Simulation summary

- c-Si, substitutional antimony next to substitutional carbon, charge 0, spin 1/2, about C3v symmetry, nucleus: Si with 1 C at 1.94 Å and 3 Si at 2.36 to 2.41 Å, 1.94 Å from the atom with the most spin, mean of 3 alike: r2SCAN on HSE06 geometries N↑ − N↓ in the atom's Voronoi cell 0.011 electrons